Simulation summary

1. triclinic Cd3(BO3)2 (P-1, #2): r²SCAN mean electron mass 0.40 electron masses
2. paralammerite (Cu3(AsO4)2): r²SCAN mean electron mass 4.40 electron masses